DFT results

the aqueous cleavage of the Si-O bond of Si(NH2)(OH)2-OSiH3 (a cluster model of silicon oxynitride) by HF (3 further explicit waters, etchant at 1 mol/L, an alternative to the lowest path found, associative path) was studied in LC-ωPBE-D3(BJ)/SMD//B3LYP-D4 (remark: this method missed its lab check), where its Gibbs energy of activation at 25 °C taken as the largest increase from the reactants or any preceding minimum equals 86.3 kJ/mol.

The mean line of the regular Si atoms inside the amorphous SiO2 in a stack of SiO2/4H-SiC (polar faces, model 3) was studied in PBEsol ΔSCF on HSE06 geometries (remark: one small model of the interface; includes this model's interface dipole), where its Si 2p binding energy relative to the 4H-SiC valence band maximum, calibrated to one measured line equals 102.54 eV.

a pseudomorphic V film on Au(100) was studied in rev-vdW-DF2 (remark: the same calculation in r2SCAN+rVV10 missed its lab check on wetting; a layer relaxed to another structure in this method), where its film growth energy per atom for monolayer 2, referenced to the relaxed bulk metal equals -0.30 eV and its film growth energy per atom for monolayer 3, referenced to the relaxed bulk metal equals -0.19 eV.

Within harmonic transition-state theory on optB88-vdW//rev-vdW-DF2, the loss of one Cl atom from adsorbed SiCl2CH3 to the Mo(110) surface, leaving SiClCH3* and Cl* (remark: the same calculation in rev-vdW-DF2 missed its lab check on barriers; further bonds break past the saddle) is found to have a log₁₀ of the forward rate constant kf (s⁻¹) at 200 °C of 13.0, a log₁₀ of the forward rate constant kf (s⁻¹) at 300 °C of 12.9, a log₁₀ of the forward rate constant kf (s⁻¹) at 400 °C of 12.9 and a lg(k_rev/s⁻¹) at 300 °C, site-normalised, unit coverages of 9.2.